First-principles data

With PBEsol, we obtain for Co2NbB4 (Immm) (keeping the CrCo2B4 lattice) a θ_D from elastic constants of 972.3 K.

Calculations on PbRhHf (Pnma) with PBEsol yield a θ_D from elastic constants of 211.8 K.